Simulation summary

At the r2SCAN level, intermetallic Ba9Sr40Zn26 (#10) shows a formation energy of -0.13 eV/atom.